PBEsol ΔSCF on r2SCAN+rVV10 geometries predicts that a surface Mo atom (bonded to 10 Mo, and to Cl of the adsorbate; level with the adsorbate-free surface's top heavy atom; one of 4 alike) beside reacted AlCl3 (split into AlCl (on Mo) and 2 × Cl (on Mo)) on pristine Mo(110) (at a coverage of 0.89/nm²) (remark: its lab check passed, but had no case like this; other products may be lower) has a BE(Mo 3d5/2) relative to the Fermi edge with single-line experimental calibration of 227.73 eV and a ΔE_B(Mo 3d5/2) relative to the substrate line of -0.16 eV.